Computed values

compound; case; method; remark; minimum Ru–Ru bond length [angstrom]; longest Ru–Ru bond [angstrom]; Ru–Cl(ads) bond length [angstrom]
clean (0001) surface of ruthenium; "surface Ru atom (bonded to 9 Ru, and to Cl of the adsorbate; level with the adsorbate-free surface's top heavy atom; one of 3 alike) beside reacted SiHCl3 (split into Cl2Si (on Ru), H (on Ru) and Cl (on Ru)), coverage 0.99 × 10¹⁴ cm⁻²"; r²SCAN+rVV10; other products may be lower; 2.58; 2.71; 2.48